Calculated properties

La6Pt3C (P21/c) by r2SCAN meta-GGA → formation energy -0.81 eV/atom
C15H11AgCl3N5O3 (P-1, no. 2) by r2SCAN+rVV10 → computed band gap 1.76 eV
K2CaH3F (Immm, no. 71) by r2SCAN shifted to the HSE06 gap → onset of direct absorption at 1 per μm 4.51 eV, computed onset above band gap 0.09 eV, onset of direct absorption at 10 per μm 4.99 eV, direct absorption at 589 nm 0.00 per μm, efficiency of an ideal solar cell 0.5 μm thick by direct absorption 0.0 %
Sr3Ni2Ga9 (Immm, no. 71) by r2SCAN meta-GGA → states at the Fermi level 0.42 per eV per atom